DFT results

## strontium zinc phosphide Sr2ZnP2 in Ibam
r²SCAN+rVV10 results
averaged Sr self-IFC: 75 N/m
averaged Zn self-IFC: 99 N/m
averaged P self-IFC: 96 N/m

## strontium cadmium iridium oxide Sr3CdIrO6 in R-3c
r2SCAN results
averaged Sr self-IFC: 108 N/m
averaged Cd self-IFC: 143 N/m
averaged Ir self-IFC: 626 N/m
averaged O self-IFC: 146 N/m

## β-GaO(OH) in Pmn21
r2SCAN results
averaged Ga self-IFC: 281 N/m
averaged O self-IFC: 305 N/m
averaged H self-IFC: 203 N/m

## Y3O2(SeO3)2Cl in Pnma
r2SCAN results
averaged Y self-IFC: 222 N/m
averaged Se self-IFC: 558 N/m
averaged Cl self-IFC: 63 N/m
averaged O self-IFC: 218 N/m

## titanium monosilicide in Cmcm
r2SCAN results
averaged Ti self-IFC: 189 N/m
averaged Si self-IFC: 212 N/m

## sodium nickel fluoride Na2NiF5 in C2/c
r²SCAN+U results
averaged Na self-IFC: 62 N/m
averaged Ni self-IFC: 509 N/m
averaged F self-IFC: 128 N/m

## Sr4SiP4 in P4_2/nmc
r²SCAN+rVV10 results
averaged Sr self-IFC: 75 N/m
averaged Si self-IFC: 207 N/m
averaged P self-IFC: 106 N/m

## RbGaH2AsO4F3 in C2/c
r2SCAN results
averaged Rb self-IFC: 38 N/m
averaged Ga self-IFC: 338 N/m
averaged H self-IFC: 230 N/m
averaged As self-IFC: 834 N/m
averaged O self-IFC: 362 N/m
averaged F self-IFC: 113 N/m

## Hf2N2S in P-3m1
r2SCAN results
averaged Hf self-IFC: 307 N/m
averaged N self-IFC: 276 N/m
averaged S self-IFC: 109 N/m

## magnesium cobalt manganese oxide Mg14CoMnO16 in P4/mmm
r²SCAN+U results
averaged Mg self-IFC: 185 N/m
averaged Co self-IFC: 199 N/m
averaged Mn self-IFC: 195 N/m
averaged O self-IFC: 192 N/m

## silver cobalt sulfide AgCo5S8 in F-43m
r2SCAN results
averaged Ag self-IFC: 115 N/m
averaged Co self-IFC: 201 N/m
averaged S self-IFC: 176 N/m

## ordered SrBr1.6Cl0.4 in P4/n
r²SCAN+rVV10 results
averaged Sr self-IFC: 66 N/m
averaged Br self-IFC: 48 N/m
averaged Cl self-IFC: 62 N/m